KHg4BiAs2 [P4mm] by PBEsol (remark: doubtful: the cell and its end members may not have kept one structure) => mixing enthalpy with respect to P4/mmm KHg4Bi3 and P4/mmm KHg4As3 23.02 meV per atom
KHg4Bi2As (potassium mercury bismuth arsenide) [P4/mmm, tetragonal] by WC (remark: doubtful: the cell and its end members may not have kept one structure) => mixing enthalpy with respect to P4/mmm KHg4Bi3 and P4/mmm KHg4As3 24.05 meV per atom